First-principles data

r²SCAN gives Mg5Ta3N8 [#166] a net magnetic moment of 0.00 μB per atom.

r²SCAN predicts that PtAsP [#198] has a mass that the first step takes up as O2 of 10.6 %.

r2SCAN+rVV10 predicts that Ba3SiI2 [#70] has a density of 4.43 g/cm³, an energy above competing phases of -25 meV/atom and a cohesive energy of 3.74 eV/atom.

r²SCAN gives the (213) surface of Mn2AlSi [#139] a work function of 4.34 eV.

r²SCAN predicts that La2Co2Rh3B4 [#69] (remark: the magnetic order is undecided) has a net magnetic moment of 0.00 μB per atom.

r²SCAN gives the (213) surface of MnAl3 [#139] a surface energy of 1.21 J/m².

r2SCAN+rVV10 gives the (100) surface of In7Te [Cmmm] a surface energy of 0.36 J/m².

r²SCAN gives Fe3Zn4 [#176] a formation energy of 0.01 eV per atom.

r²SCAN gives YZrCo6B4 [#47] a calculated band gap of 0.00 eV.

r²SCAN predicts that OsGa3 [#136] has a density of 9.29 g/cm³, an energy above competing phases of -146 meV/atom and a cohesive energy of 4.43 eV/atom.

r2SCAN+U gives LiNiSnO4 [#74] a volume of 11.0 Å³ per atom.

r²SCAN gives NbMnP [#62] a formation energy of -0.86 eV per atom.